| crystal | symmetry | system | functional | remark | result |
|---|---|---|---|---|---|
| ligand-exchange pathway from ZrCl4 + Si2H6 to ZrHCl3 + SiH3SiH2Cl in the gas phase | - | - | CCSD(T)//ωB97X-D3(BJ) | not checked against measurements | molar reaction enthalpy Δ_rH at T = 298 K 118.3 kJ mol⁻¹ |
| alpha-Al2O3 | R-3c | C on Al's site next to N on O's site, charge -1, spin 1/2, about C1 symmetry, nucleus: Al with 5 O at 1.87 to 1.99 Å and 1 N at 2.01 Å, 2.87 Å from the atom with the most spin | PBEsol on HSE06 geometries | this charge is never the stable one; the sign means little, as η is near 1 | e²qQ/h of ²⁷Al -3.09 MHz |